{"formula": "germanium carbide", "sg": "P6₃/mmc, no. 194", "case": "relaxed from the NiAs structure type", "xc": "PBEsol+D3(BJ)", "average volume per atom [Å³ per atom]": 10.2}
{"formula": "W2Mo2S3Se5", "sg": "P3m1", "case": "-3% biaxial strain in the (0001) plane, other dimensions held", "xc": "HSE06@PBE", "calculated direct gap E_g,dir [eV]": 1.953}
{"formula": "CoNiRu₂Si₈", "sg": "C2/m, no. 12", "xc": "revPBE", "near-Fermi-level density of states (DOS, window half-width ≈ 0.4 eV) [states/eV per atom]": 0.232}
{"formula": "Ag₅Ni₄Sn₃", "sg": "P3m1, no. 156", "case": "at p = 1.5 GPa", "xc": "DFT-PBEsol", "average volume per atom [Å³ per atom]": 15.4}
{"formula": "Na₃Nb₂O₉Ta", "sg": "Amm2, no. 38", "xc": "DFT-PBEsol", "formation energy per atom [eV/atom]": -2.63}
{"formula": "Ag5AuSn2", "sg": "Pmm2", "xc": "rSCAN", "remark": "doubtful: it includes the strain energy of another functional's geometry", "formation energy per atom [eV/atom]": 0.00}
{"formula": "ordered In₀.₅Ga₀.₅Se", "case": "2D slab, uniaxially strained in-plane by +1.6%, normal to a shortest lattice vector, remaining dimensions unchanged", "xc": "SCAN", "remark": "doubtful", "electron affinity [eV]": 4.49}
{"formula": "ordered Ge₀.₇₅Si₀.₂₅O₂", "sg": "R3̄, no. 148", "case": "biaxially strained by +2.4% in the (0001) plane", "xc": "r2SCAN+D3(BJ)", "calculated E_gap [eV]": 1.75}